optB88-vdW//rev-vdW-DF2 run on CH3CHCHC(CH3)O adsorbed on Co/Si-terminated CoSi(100) (remark: the same calculation in rev-vdW-DF2 missed its lab check) finished: adsorption energy ΔE_ads (exothermic negative) = -2.19 eV, reaction energy to form it from the gases CH4, H2O and H2 = 3.12 eV
HSE06-D3//r2SCAN+rVV10 run on (2,4-dimethylpentadienyl)(ethylcyclopentadienyl)ruthenium adsorbed on Si(100)-(2×1), with one Cl on each dimer atom, associative (non-dissociative) adsorption at 0.85 nm⁻² (remark: not checked against measurements; the gap nearly closes, so it's sensitive to the cell and method) finished: adsorbate binding energy E_b (more negative = stronger binding) = -0.68 eV
RPBE-D3//r2SCAN+rVV10 run on SiH2Cl2 adsorbed on bare α-Al2O3(0001), coverage 0.73 per nm², intact (remark: not checked against measurements; at best metastable, as a reacted form is lower in r2SCAN+rVV10) finished: adsorbate binding energy E_b (more negative = stronger binding) = -0.79 eV
rev-vdW-DF2 run on Co(CO)4 adsorbed on Si-terminated CoSi2(111) precovered with 3.6 CO per nm², 1.12 nm² cell (remark: this method missed its lab check on clean surfaces) finished: adsorption energy ΔE_ads (exothermic negative) = -1.73 eV, ΔΔE_ads vs. clean surface (positive = weaker binding) = 0.16 eV
r2SCAN+rVV10//rev-vdW-DF2 run on SiH3N(CH3)2 adsorbed on the Si-terminated NiSi2(111) surface (remark: the same calculation in rev-vdW-DF2 missed its lab check) finished: adsorption energy ΔE_ads (exothermic negative) = -1.06 eV, energy of formation from CH4(g), NH3(g), SiH4(g) and H2(g) = 0.80 eV
rev-vdW-DF2 run on CH3Cl adsorbed on the Al-terminated Al3Ta(110) surface (remark: this method missed its lab check) finished: adsorption energy ΔE_ads (exothermic negative) = -0.35 eV, reaction energy to form it from the gases CH4, HCl and H2 = 0.50 eV
RPBE//rev-vdW-DF2 run on RuF4 on the Ru/Si-terminated CsCl-type RuSi(110) surface (remark: the same calculation in rev-vdW-DF2 missed its lab check) finished: adsorption energy ΔE_ads (exothermic negative) = -2.31 eV, formation energy, ΔE_form, using solid Ru, HF gas and H2 gas as references = 1.26 eV
rev-vdW-DF2//r2SCAN+rVV10 run on bare m-HfO2(-111) with adsorbed XeF2, associative (non-dissociative) adsorption at 0.76 nm⁻² (remark: not checked against measurements; at best metastable, as a reacted form is lower in r2SCAN+rVV10) finished: adsorbate binding energy E_b (more negative = stronger binding) = -0.79 eV
rev-vdW-DF2//r2SCAN+rVV10 run on HfCl4/amorphous SiO2 adsorption system, dried surface with strained, exposed silicon and 1.4 free OH per nm², associative (non-dissociative) adsorption at 0.69 nm⁻² (remark: the same calculation in r2SCAN+rVV10 missed its lab check; one small patch, and a learned potential made the glass; the surface is metastable, as it has a lower form; at best metastable, as a reacted form is lower in r2SCAN+rVV10) finished: adsorbate binding energy E_b (more negative = stronger binding) = -1.00 eV
rev-vdW-DF2 run on SiH3OC(CH3)(CHC(CH3)(O)) adsorbed on Si-terminated MnP-type RhSi(011) (axes b < a < c) (remark: this method missed its lab check; a lower, chelated state may have been missed) finished: adsorption energy ΔE_ads (exothermic negative) = -1.90 eV, energy of formation from CH4(g), H2O(g), SiH4(g) and H2(g) = 3.25 eV
optB88-vdW//rev-vdW-DF2 run on CH3CH2I on the (110) surface of molybdenum precovered with 2.7 CH2CHCH2 species per nm², in-plane cell area 1.12 nm² (remark: the same calculation in rev-vdW-DF2 missed its lab check on clean surfaces) finished: adsorption energy ΔE_ads (exothermic negative) = -1.15 eV, ΔΔE_ads vs. clean surface (positive = weaker binding) = 0.26 eV
rev-vdW-DF2//r2SCAN+rVV10 run on acetic acid adsorbed on β-Si3N4(0001) with 6.0 F and 6.0 NH per nm², associative (non-dissociative) adsorption at 0.67 nm⁻² (remark: not checked against measurements) finished: adsorbate binding energy E_b (more negative = stronger binding) = -0.59 eV
CCSD(T)-corrected RPA+rSE//r2SCAN+rVV10 run on SiCl4 adsorbed on a free monolayer of h-BN, coverage 0.74 per nm², intact (remark: not checked against measurements) finished: adsorbate binding energy E_b (more negative = stronger binding) = -0.34 eV
r2SCAN+rVV10//rev-vdW-DF2 run on SiF3N(CH3)2 adsorbed on Si-terminated HfSi(210) (axes b < c < a) (remark: the same calculation in rev-vdW-DF2 missed its lab check) finished: adsorption energy ΔE_ads (exothermic negative) = -1.06 eV, formation energy referenced to gas-phase CH4, NH3, SiH4, HF and H2 = -3.71 eV
r2SCAN+rVV10//rev-vdW-DF2 run on c-CH2CH2CH2CH2CH2/Co(0001) (remark: the same calculation in rev-vdW-DF2 missed its lab check) finished: adsorption energy ΔE_ads (exothermic negative) = -0.61 eV, formation energy (reference species: CH4(g), H2(g)) = 3.32 eV
r2SCAN+rVV10 run on HBr adsorbed on AlN(0001), with NH2 on three in four of the top Al atoms and NH3 on the rest, coverage 1.00 per nm², intact (remark: not checked against measurements; the slab has an unscreened polarization field; at best metastable, as a reacted form is lower in r2SCAN+rVV10) finished: adsorbate binding energy E_b (more negative = stronger binding) = -0.22 eV
r2SCAN+rVV10 run on AlMe3 adsorbed on θ-TaN(0001), with a full layer of NH in the places of the next N, associative (non-dissociative) adsorption at 1.12 nm⁻² (remark: not checked against measurements; an idealized termination; counts from the monomer, though the vapour can be largely dimers) finished: adsorbate binding energy E_b (more negative = stronger binding) = -0.90 eV
optB88-vdW//rev-vdW-DF2 run on SiFI3/t-MoSi2(112) (Si-terminated) (remark: the same calculation in rev-vdW-DF2 missed its lab check; an adsorbate has partly split) finished: adsorption energy ΔE_ads (exothermic negative) = -1.94 eV, energy of formation from HF(g), SiH4(g), HI(g) and H2(g) = -5.21 eV
RPA+rSE@PBEsol//r2SCAN+rVV10 run on pyridine adsorbed on hydroxylated monoclinic ZrO2(-111), with 4.5 bridging OH per nm², associative (non-dissociative) adsorption at 0.75 nm⁻² (remark: not checked against measurements) finished: adsorbate binding energy E_b (more negative = stronger binding) = -1.22 eV
HSE06-D3//r2SCAN+rVV10 run on atomic fluorine adsorbed on the Ge(100)-(2×1) surface with one OH and one H per dimer, all OH groups on the same side of the dimer row, areal density of adsorbates: 0.78 nm⁻² (remark: not checked against measurements; a bond of the surface opens) finished: adsorbate binding energy E_b (more negative = stronger binding) = -3.17 eV, adsorption energy with respect to 1/2 F2(g) = -2.40 eV
rev-vdW-DF2 run on H2O adsorbed on Cu(100), with half a layer of Cl in fourfold hollows (c(2×2)), associative (non-dissociative) adsorption at 0.99 nm⁻² (remark: not checked against measurements) finished: adsorbate binding energy E_b (more negative = stronger binding) = -0.14 eV
r2SCAN+rVV10 run on C2H6 adsorbed on bare GaN(10-10), coverage 1.01 per nm², intact (remark: not checked against measurements) finished: adsorbate binding energy E_b (more negative = stronger binding) = -0.42 eV
r2SCAN+rVV10 run on MoO2Cl2 adsorbed on bare Ti-terminated TiN(111), associative (non-dissociative) adsorption at 1.08 nm⁻² (remark: this method missed its lab check; partly dissociated, with a bond stretched by over 18%; the slab's magnetism is unchecked; the slab's magnetism is probably much exaggerated; at best metastable, as a reacted form is lower in r2SCAN+rVV10) finished: adsorbate binding energy E_b (more negative = stronger binding) = -7.99 eV
RPA@PBEsol//r2SCAN+rVV10 run on SiH4 adsorbed on bare hexagonal La2O3(0001), associative (non-dissociative) adsorption at 0.83 nm⁻² (remark: not checked against measurements) finished: adsorbate binding energy E_b (more negative = stronger binding) = -0.37 eV